Computed values

- monoclinic K₃CeNp₂O₉ (space group #8): DFT-r2SCAN magnetisation 0.049 T
- orthorhombic Ca₂CoRh₂Ir₂B₄ (space group #69): DFT-r2SCAN mean Bader basin volume (Ca) 12.2 Å³, mean Bader basin volume (Co) 12.5 Å³, mean Bader basin volume (Rh) 17.0 Å³, mean Bader basin volume (Ir) 18.4 Å³, mean Bader basin volume (B) 9.0 Å³
- orthorhombic La₃Mg₂Pd₂Si₄ (space group #71): DFT-r2SCAN absorption of a small sphere in water (400 to 700 nm) 15 μm²/μm³, absorption of a small sphere in water (700 to 1350 nm) 5.6 μm²/μm³
- tetragonal Bi₂ZnMnO₆ (space group #99): DFT-HSE06 sizes of the largest moments within atomic spheres (Mn) 2.46 μB